Simulation summary

Crystal & Symmetry & Functional & Bulk elastic modulus [GPa] \\
\hline
palladium nickel silicide (PdNiSi$_2$) & Pmn2$_1$ & MACE-MPA-0 (machine-learned potential) & 159 \\
barium strontium fluoride (BaSrF$_4$) & R$\bar{3}$m & GGA-PBE & 59 \\